Calculated properties

## otherwise clean Si(001)-(2×1) surface, reaction AsH* → As* + H* (decomposition of an adsorbed fragment; the group's H moves to a surface Si atom that is two bonds from its site) bridging the two atoms of one dimer (Si and Si), surface cell area 2.36 nm²
HSE06-D3(BJ)//r2SCAN+rVV10 results
remark: r2SCAN+rVV10 missed its lab check on barriers; a spin crossing wasn't calculated; its electronic state is in doubt; the path was followed in a higher electronic state
reverse barrier: 1.09 eV